| compound | case | functional | remark | activation barrier relative to the adsorbed reactant [eV] |
|---|---|---|---|---|
| the reaction CH3CH2CH2* → CH3CHCH2* + H* on Mo/N-terminated β-Mo2N(001) | - | r2SCAN+rVV10//rev-vdW-DF2 | the same calculation in rev-vdW-DF2 missed its lab check | 0.45 |
| dissociation of Rh(acac)3* into Rh(acac)2* and acac* on Rh(111) with 5.1 preadsorbed O atoms per nm² | 1.57 nm² cell, acac: acetylacetonate | r2SCAN+rVV10//rev-vdW-DF2 | the same calculation in rev-vdW-DF2 missed its lab check on clean surfaces' barriers; the energy of spin polarization is rev-vdW-DF2's; DFT didn't follow the whole path; the slab's lower magnetic state isn't used | 1.46 |
| the reaction RuO3(OH)* → RuO4* + H* on Ru(0001) | - | rev-vdW-DF2 | this method missed its lab check | 0.92 |
| reaction MoH2(Cp)* → MoH(Cp)* + H* on Mo(321) | - | r2SCAN+rVV10//rev-vdW-DF2 | the same calculation in rev-vdW-DF2 missed its lab check; the barrier may be far too high, as the path may not begin at the reactant's lowest pose | 0.50 |